Formula; System; Theory; Remark; log10 of the Mo(110)/SiO2 uptake rate ratio at 250 °C; log10 of the Mo(110)/SiO2 uptake rate ratio at 400 °C
clean Mo(110) surface versus an a-SiO2 surface with 4.1 OH groups per nm²; "initial uptake of MoOCl4 after the inhibitor aniline (100 Pa; a full layer wherever it stays), p_precursor = 10 Pa"; transition-state theory on r²SCAN+rVV10 (no better than guessing on published processes); "this method missed its lab check on sticking probabilities; first steps on ideal surfaces, not a film's selectivity; one patch of a glass that a learned potential made; the slab has a lower form; this approach missed its lab check on selectivity; uptake on Mo(110) may be too high"; 1.2; 1.8